r2SCAN predicts that pyrochlore Mn₂Lu₂O₇ (remark: not an altermagnet) has a maximum spin polarization of the current over all directions of 0.00 %, a maximum altermagnetic spin splitting of 0.00 eV and a mean altermagnetic spin-splitting energy ⟨ΔE⟩ of 0.000 eV.
r2SCAN predicts that V₄SiTe₄Se₄ [F-43m, no. 216] (remark: not an altermagnet) has a maximum spin polarization of the current over all directions of 0.00 %, a maximum altermagnetic spin splitting of 0.00 eV and a mean altermagnetic spin-splitting energy ⟨ΔE⟩ of 0.000 eV.